the gas-phase protolysis Ga(CH3)2I + HI → Ga(CH3)I2 + CH4 by ωB97X-D3(BJ) => length of the reacting Ga–C bond in the first reactant 1.95 Å, Ga–C Mayer bond order in the first reactant (reacting bond) 1.08, Ga Hirshfeld charge (first reactant) 0.47 e, H–I bond length (reacting bond, second reactant) 1.61 Å, Mayer bond order of the second reactant's reacting hydrogen–iodine bond 0.99